First-principles data

GGA-PBEsol predicts that the (100) surface of BaZn2Sb2 (P4/nmm) (5.0 Å film) (remark: doubtful) has a density of states within about 0.2 eV of the Fermi energy of 0.378 states/eV per atom.
HSE gives a neutral Pd vacancy (site 2 of 3) in Ba2LaPd4Sn3 (P-4m2) (30-atom cell, from the pure elements) (remark: doubtful: it includes the strain energy of another functional's geometry) a formation enthalpy of 1.64 eV.
optB86b-vdW gives Cu incorporated on the Ru sublattice in RuRhNi2Al4 (P4/mmm) (1 in 4) (remark: doubtful: it includes the strain energy of another functional's geometry) a substitution energy of 0.88 eV.
r²SCAN gives V5Pd (Cmmm) an a-axis length of 4.375 angstrom, a b lattice parameter of 12.29 angstrom, a c-axis length of 3.008 angstrom, a density of 7.415 g/cc, a mean nearest-neighbour (NN) spacing of 2.504 angstrom and a mean V–neighbor distance (8 nearest neighbors) of 2.590 angstrom.
SOGGA predicts that the Sr2Ag2Ge (0 1 0) surface (C2/c) (6.0 Å film) (remark: doubtful: it includes the strain energy of another functional's geometry) has a specific surface energy of 0.77 J/m2.
r2SCAN+D3(BJ) predicts that a neutral H interstitial in Sr2SnI6 (R-3m) (36-atom cell) has a maximum displacement of a host atom from its unrelaxed position of 0.213 angstrom.
SevenNet-l3i5 (machine-learned potential) predicts that Ba6NiCu (P-31c) has a V/N of 52.3 Å³/atom.
r2SCAN+D3(BJ)+SOC gives the (100) surface of HfTaN (P4/nmm) (4.9 Å film) a density of states within about 0.2 eV of the Fermi energy of 0.619 states/eV per atom.
MACE-MPA-0 (machine-learned potential) gives Ir2Rh2Zn2AlIn (P-42m) a bulk elastic modulus of 179 GPa.
GGA-PBEsol gives neutral Ta on the Nb site in Ta8Nb2C5 (P-1) (30-atom cell, from the pure elements) a formation enthalpy of -0.16 eV.
r²SCAN gives Sr5N2S2 (C2/m) a harmonic average of the effective mass of holes over crystal directions of 2.303 m_e, a G_VRH of 26.28 GPa, a VRH-averaged elastic modulus E of 67.55 GPa, a VRH Poisson's ratio of 0.285 and a longitudinal wave speed c_L in a polycrystal of 4.744 km/s.
HSEsol gives Sr3Pt4Zn4 (I-42m) a density of states within about 0.4 eV of the Fermi energy of 0.294 states/eV per atom.
GGA-PBEsol gives a neutral C interstitial in Mo2CuAl9 (P312) (36-atom cell, from the pure elements) a formation enthalpy of 0.97 eV.
SG4 predicts that ScIn4GaN6 (Cm) has a calculated width of the largest electronic gap close to E_F of 0.547 eV and a calculated HOMO-LUMO energy gap ΔE_HL of 0.547 eV.
LAK predicts that PdAu2Ag5 (Pbam) has a density of states within about 0.4 eV of the Fermi energy of 0.268 states/eV per atom.
HSE gives the arsenopyrite-type FeAsSe (0 1 0) surface (8.7 Å film) (remark: doubtful: it includes the strain energy of another functional's geometry) a specific surface energy of 1.13 J/m2.
PBEsol+D3 gives Ca2AlSi (Amm2) a density of states within about 0.2 eV of the Fermi energy of 0.381 states/eV per atom and a mean Fermi speed of 3.917 10⁵ m/s.
HSE gives Cd incorporated on the Bi sublattice in Rh3GeBi2 (Cm) (1 in 12) a substitution energy of 0.54 eV.
AM05 predicts that the Ta3W2Mo (0 1 0) surface (Cmmm) (20.3 Å film) (remark: doubtful: it includes the strain energy of another functional's geometry) has a specific surface energy of 3.25 J/m2.
PBEsol+DMFT predicts that Co6Cu (C2/m) has a largest long-lived d-shell local moment in the paramagnetic state of 0.783 μB, a max. d-shell μ_inst of 1.605 μB and a mass enhancement factor of 2.185.
MS0 predicts that a neutral V vacancy in VSiSb (P4/nmm) (24-atom cell) has a density of states within about 0.4 eV of the Fermi energy of 0.329 states/eV per atom.
GW (G0W0 from r2SCAN) gives tetragonal germanium disulfide (I-42d) a calculated width of the largest electronic gap close to E_F of 3.976 eV and a calculated HOMO-LUMO energy gap ΔE_HL of 3.976 eV. In experiments on GeS2 (amorphous), the optical gap is 3.07 eV.
r²SCAN gives CeCo2B2C (I4/mmm) an a-axis length of 3.612 angstrom, a c-axis length of 9.971 angstrom, a density of 7.446 g/cc, a mean nearest-neighbour (NN) spacing of 1.871 angstrom and a mean Co–neighbor distance (4 nearest neighbors) of 2.049 angstrom.
HSE gives a slab model of the (010) surface of Hf5TaC6 (about 15 Å thick ({110} on the underlying cubic axes), with B for the outermost C) a calculated VBM–CBM gap of 0.00 eV.